DFT results

At the r²SCAN+rVV10 level, a surface Ir atom (bonded to 9 Ir, and to O of the adsorbate; 0.1 Å above the adsorbate-free surface's top heavy atom) beside the adsorbed product of the step MoO2Cl* → MoO2* + Cl* (earlier: MoO2Cl2 dissociates at its bond to Cl) on bare Ir(111) (coverage 0.98 per nm²) (remark: the product may have lower forms) shows a shortest bond length Ir-Ir of 2.66 Å, a longest bond length Ir-Ir of 2.82 Å and a bond length Ir-O (to the adsorbate) of 2.10 Å.